Task: estimate the a search for hops corrected in HSE06 (with a learned potential, which alone relaxed some or all structures) result for CdZnSn2As4 in I-4 (ion: Zn, by: interstitial, directions: 1) (remark: here with no correction for the supercell's size).
Answer: migration barrier for interstitial Zn along the easiest path, by HSE06 0.58 eV